First-principles data

| formula | symmetry | case | method | density of states N(E) averaged over approximately EF ± 0.2 eV [states/eV per atom] | near-EF spin polarization [%] | largest atomic spin magnetic moment [μB] |
|---|---|---|---|---|---|---|
| NiCo3(110) surface | P4/mmm | 3.4 Å film | vdW-DF-cx | 1.327 | -66.25 | 1.806 |